Computed values

crystal, case, method, remark, net Ir deposition per ALD cycle at 300 °C [atoms/nm²]
"thermal ALD of Ir on Ir(111) from IrF6, then CH3OH", "doses: 10 Pa for 2 s then 100 Pa for 10 s, with 5 s purges", a mean-field microkinetic model on RPBE//rev-vdW-DF2 (worse than guessing on published processes), "this model missed its lab check; no growth of Ir; that may be false, as this functional puts deposition too far uphill", 0.00